Calculated properties

Formula	Space group	System	Theory	Result	measured
Cs$_2$NiPdCoS$_4$	C2/m	-	HSE06 hybrid DFT	ρ 4.376 g/cm³; average nearest-neighbour interatomic distance 2.527 angstrom; a 6.149 angstrom; lattice constant b 15.02 angstrom; unit-cell edge length c 5.884 angstrom; cell angle beta (conventional cell) 120.3 deg	-
Ba$_4$N$_2$HCl	R$\bar{3}$m	-	r2SCAN meta-GGA	ρ 4.921 g/cm³; average nearest-neighbour interatomic distance 2.874 angstrom; a 4.057 angstrom; unit-cell edge length c 43.59 angstrom; average Ba-site bond length (first coordination sphere) 2.862 angstrom	-
YScSeS	Pm	-	r2SCAN meta-GGA	ρ 4.855 g/cm³; average nearest-neighbour interatomic distance 2.659 angstrom; a 6.610 angstrom; lattice constant b 3.796 angstrom; unit-cell edge length c 7.034 angstrom; cell angle beta (conventional cell) 108.4 deg	-
α-Li$_2$O	-	+4.5% [001] uniaxial strain	r2SCAN meta-GGA	ρ 1.998 g/cm³; average nearest-neighbour interatomic distance 2.006 angstrom; shortest Li–X distance (X in the first shell) 2.006 angstrom; d$_{max}$ from Li to its first coordination shell 2.006 angstrom; mean lateral strain ε$_{lat}$ -0.295 %	unstrained Li2O (Fm-3m): density = 2 g/cm³ (293 K)